First-principles data

TaLaCa2O6 [R-3], -0.8% biaxial strain in the (0001) plane by PBEsol => E_strained − E_unstrained 1.757 meV/atom, ⟨σ∥⟩ (tension positive) -2.482 GPa
4H-SnS2 [P63mc], +4.5% biaxial strain in the (0001) plane, other dimensions held by rev-vdW-DF2 => E_strained − E_unstrained 38.69 meV/atom, ⟨σ∥⟩ (tension positive) 5.557 GPa
Mo3WS8 [P-6m2], +1.12% shear strain between [1-100] and [0001] by GFN1-xTB (tight binding) (remark: doubtful: it relaxed to a cell whose proportions differ from the given one's by over 8%) => E_strained − E_unstrained 0.052 meV/atom, shear stress τ 0.089 GPa
WBa2O5 [Pnma], +3% uniaxial strain along [001] by r2SCAN => E_strained − E_unstrained 5.140 meV/atom, axial stress under uniaxial loading (tensile positive) 3.484 GPa
VBiO5 [C2/c], +0.75% biaxial strain in the (001) plane by PET-OMat-S+D3(BJ) (machine-learned potential) => E_strained − E_unstrained 0.427 meV/atom, ⟨σ∥⟩ (tension positive) 0.546 GPa
B2PAs [P-4m2], -0.75% biaxial strain in the (100) plane by PET-OMat-S (machine-learned potential) => E_strained − E_unstrained 1.624 meV/atom, ⟨σ∥⟩ (tension positive) -2.738 GPa
BSi2As [I-42d], +0.75% biaxial strain in the (001) plane by PET-MAD-S 1.6+D3(BJ) (machine-learned potential) => E_strained − E_unstrained 1.038 meV/atom, ⟨σ∥⟩ (tension positive) 1.393 GPa
PbCO2Cl [C2/m], +1% biaxial strain in the (010) plane by r2SCAN => E_strained − E_unstrained 0.728 meV/atom, ⟨σ∥⟩ (tension positive) 0.688 GPa
HgTe [P42/mnm], +0.5% biaxial strain in the (001) plane by optPBE-vdW => E_strained − E_unstrained 0.233 meV/atom, ⟨σ∥⟩ (tension positive) 0.197 GPa
NbRh [P4/mmm], +3.6% shear strain between [100] and [001] by CHGNet 0.3.0 (machine-learned potential) => E_strained − E_unstrained 3.042 meV/atom, shear stress τ 1.880 GPa
BaRh3B2 [P6/mmm], -1% biaxial strain in the (0001) plane by SevenNet-0 (machine-learned potential) => E_strained − E_unstrained 1.753 meV/atom, ⟨σ∥⟩ (tension positive) -1.962 GPa
MgPtPd2 [P4/mmm], -2% biaxial strain in the (001) plane by HSE12s (remark: doubtful) => E_strained − E_unstrained 5.229 meV/atom